Computed values

| formula | space group | theory | remark | electron band mass [m_0] |
|---|---|---|---|---|
| In3Ga2Al2As7 | I-4m2, No. 119 | LDA | doubtful: the gap is so narrow that the bands may be inverted | 0.03 |
| SiN3Cl | P21/m, No. 11 | r²SCAN | - | 1.30 |
| Mg2Cd2HgS5 | Imm2, No. 44 | r²SCAN | - | 0.21 |
| BeZn2HgTe4 | P-42m, No. 111 | PBEsol | doubtful | 0.13 |